r2SCAN+rVV10 predicts that Fe at the Ti position (Fe_Ti) in O7Si2SrTi (space group Cmcm) (1-in-4 replacement) has a net spin moment of the cell of 4 μB and a largest spin moment on one atom of 2.977 μB.
Experimentally, undoped Ca2SnO4 (Pbam) has a band gap of 5.05 eV. HSE06 predicts that Be substituting for Sn in Ca2SnO4 (space group Pbam) (1 in 4) has a theoretical widest gap near the Fermi level of 1.927 eV, a theoretical gap between filled and empty levels of 1.927 eV, a net spin moment of the cell of 2 μB and a largest spin moment on one atom of 0.612 μB.
r2SCAN predicts that a slab cut parallel to the (100) plane of As2HfNi (~10 Å thick, indexed on the ordered crystal's axes, outermost As replaced by Bi) has a work function of 3.92 eV.
HSE06+D3(BJ) gives In at the Hf position (In_Hf) in ordered Hf0.5Ti0.5Te2 (space group P2/m) (1-in-4 replacement) a density of states within about 0.4 eV of the Fermi level of 0.217 states/eV per atom.
PBEsol predicts that InPt2Sc2 (space group P4/mbm) (remark: without LO-TO splitting) has a highest zone-center phonon frequency of 276 cm⁻¹.
r2SCAN predicts that Au at the Ni position (Au_Ni) in NiRu2 (space group Cmcm) (1-in-12 replacement) has a density of states within about 0.4 eV of the Fermi level of 1.077 states/eV per atom.
r2SCAN predicts that Pt at the Si position (Pt_Si) (site 4 of 5) in 15R-silicon carbide (1-in-35 replacement) (remark: doubtful) has a largest spin moment on one atom of 0.439 μB.
WC predicts that P at the S position (P_S) (next to 2 Co, 1 Cr and 1 Mg) in CoCrMgS4 (space group Imma) (1-in-16 replacement) has a theoretical gap between filled and empty levels of 0.000 eV.
In experiments on Fe2B (I4/mcm), the work function is 3.3 eV. HSE06 gives diiron boride(100) (space group I4/mcm) (7.5 Å thick film) (remark: doubtful) a work function of 3.17 eV.
HSE06 gives Al2MoO6(001) (space group P4_2/mnm) (4.3 Å thick film) an ionization potential of 6.75 eV.
r2SCAN+D3(BJ) predicts that BrCa4Cl3F2H2 (space group Fmm2) has a volume of 17.3 Å³ per atom.
MACE-MPA-0+D3(BJ) (machine-learned potential) predicts that H4Lu3O4ScSe4 (space group Cm) has a transverse speed of sound in a polycrystal of 2.102 km/s and an elastic Debye temperature of 284.0 K.
r2SCAN gives Ba at the La position (Ba_La) (site 2 of 2) in La3ScY12 (space group P4/mmm) (1-in-6 replacement) (remark: doubtful: it includes the strain energy of another functional's geometry) a substitution energy of 0.90 eV.
r2SCAN predicts that a neutral In vacancy (site 5 of 6) in In2PSb (space group P3m1) (36-atom cell, from the pure elements) has a formation energy of 1.88 eV.
In experiments on undoped ZnGeP2 (I-42d), the band gap is 2.1 eV (single crystal, 300 K). HSEsol predicts that Cd at the Zn position (Cd_Zn) in chalcopyrite-type zinc germanium phosphide (1-in-10 replacement) has a theoretical widest gap near the Fermi level of 1.825 eV and a theoretical gap between filled and empty levels of 1.825 eV.
HSE06 gives the (111) surface of K2IrBr6 (space group Fm-3m) (17.6 Å film) (remark: doubtful: the cells may be in different spin or electronic states, so their differences needn't come from the stated change) a density of states within about 0.2 eV of the Fermi level of 0.693 states/eV per atom.